* wurtzite GaN (P63mc), Fe on Ga's site next to P on N's site, charge +1, spin 2, about C3v symmetry, nucleus: Ga with 4 N at 1.92 to 1.98 Å, 2.91 Å from the atom with the most spin, mean of 3 alike: PBEsol on HSE06 geometries (remark: may be spin-contaminated) ⁶⁹Ga quadrupolar coupling constant C$_Q$ 15.1 MHz, integrated spin magnetization in the atom's Voronoi volume 0.007 electrons